First-principles data

Crystal & Space group & Case & Functional & Remark & Result \\
\hline
HfNb2N3 & P-3m1 & - & r²SCAN & - & electronic density of states near the Fermi level (within about 0.2 eV) 0.399 states/eV per atom \\
MnFeCoNi5 & Pmm2 & - & BLYP & - & electronic density of states near the Fermi level (within about 0.2 eV) 0.777 states/eV per atom; spin polarization around the Fermi energy -14.75 %; largest on-site spin moment 3.101 Bohr magnetons \\
BaCaNb₂O₆ & P4/mmm & 10 GPa & r²SCAN & - & electronic density of states near the Fermi level (within about 0.2 eV) 0.237 states/eV per atom \\
Cu₃Ni & C2/m & (001) in-plane biaxial strain of +2.25%, no out-of-plane cell relaxation & PBEsol & - & electronic density of states near the Fermi level (within about 0.2 eV) 0.542 states/eV per atom; elastic strain energy 12.55 meV/atom; mean biaxial stress (tension positive) 7.986 GPa \\
ordered Nb₀.₅Ta₀.₅Mo & Fm3̄m & (001) in-plane biaxial strain of -3%, no out-of-plane cell relaxation & optB86b-vdW & - & electronic density of states near the Fermi level (within about 0.2 eV) 0.547 states/eV per atom \\
L12 Ni3Pd & Pm-3m & - & PBEsol & - & electronic density of states near the Fermi level (within about 0.2 eV) 1.611 states/eV per atom; spin polarization around the Fermi energy -79.42 %; arithmetic mean of the Voigt and Reuss shear moduli 98.68 GPa; aggregate Young's modulus Y (VRH) 257.4 GPa; second-order elastic constant C11 303.1 GPa; second-order elastic constant C12 177.1 GPa \\
Pb₂Se₃Si₂Te₃ & Cm & - & rVV10 & - & electronic density of states near the Fermi level (within about 0.2 eV) 0.296 states/eV per atom \\
Hf5CN4 & R-3m & -3.6% biaxial strain in the (0001) plane, other dimensions held & MS2 & - & electronic density of states near the Fermi level (within about 0.2 eV) 0.262 states/eV per atom \\
CoAl & R-3m & - & PBEsol & - & electronic density of states near the Fermi level (within about 0.2 eV) 0.899 states/eV per atom; avg. Fermi velocity vF 3.453 10⁵ m/s; spin polarization around the Fermi energy -26.83 %; largest on-site spin moment 0.654 Bohr magnetons; energy per atom referenced to the CsCl-type structure 376.9 meV/atom \\
PtTe & P6₃/mmc & - & r²SCAN & - & electronic density of states near the Fermi level (within about 0.2 eV) 0.545 states/eV per atom; avg. Fermi velocity vF 6.524 10⁵ m/s \\
SnCuO2 & P4mm & on the lattice of SnCdO2 & LDA & doubtful & electronic density of states near the Fermi level (within about 0.2 eV) 0.522 states/eV per atom \\
CuNi & R3̄m & in the PtCu lattice & vdW-DF-cx & - & electronic density of states near the Fermi level (within about 0.2 eV) 1.132 states/eV per atom; avg. Fermi velocity vF 2.746 10⁵ m/s; spin polarization around the Fermi energy -27.52 %; largest on-site spin moment 0.146 Bohr magnetons \\